{"compound": "Mg2Cd3S3Se2", "space_group": "R3m", "system": "+3% equibiaxial strain in (0001), other strain components zero", "method": "HSE03", "calculated bandgap energy [eV]": 1.70}
{"compound": "TaRh2Cu", "space_group": "P4/mmm", "method": "PET-OMat-S (machine-learned potential)", "c44 [GPa]": 123.2, "Poisson's ratio (Voigt–Reuss–Hill average)": 0.292, "polycrystalline longitudinal sound velocity [km s⁻¹]": 5.332, "polycrystalline shear wave velocity [km s⁻¹]": 2.888, "elastic Debye temperature θD [K]": 394.9}
{"compound": "LiBr2", "space_group": "P-1", "method": "DFT-PBEsol", "V/N [Å^3/atom]": 27.7}
{"compound": "Ca2AuAg", "space_group": "P4/mmm", "method": "MACE-MPA-0 (machine-learned potential)", "c44 [GPa]": 21.14, "Poisson's ratio (Voigt–Reuss–Hill average)": 0.279, "polycrystalline longitudinal sound velocity [km s⁻¹]": 3.145, "polycrystalline shear wave velocity [km s⁻¹]": 1.741, "elastic Debye temperature θD [K]": 197.8}
{"compound": "HfNbWC2", "space_group": "R3m", "method": "DFT-PBEsol", "remark": "without LO-TO splitting", "highest Γ-point phonon frequency [cm⁻¹]": 635}
{"compound": "InGa4P5", "space_group": "R3m", "system": "-2% uniaxial strain along [0001]", "method": "DFT-PBEsol", "ΔE vs. the undeformed cell [meV atom⁻¹]": 3.979, "uniaxial stress σ (positive in tension) [GPa]": -3.010}
{"compound": "NaCd2GaSe4", "space_group": "I-4", "method": "DFT-r2SCAN", "hole effective mass (harmonic mean over directions) [m_0]": 0.441}
{"compound": "BaCaBiBr", "space_group": "R-3m", "method": "PET-OMat-S (machine-learned potential)", "remark": "without LO-TO splitting", "highest Γ-point phonon frequency [cm⁻¹]": 164}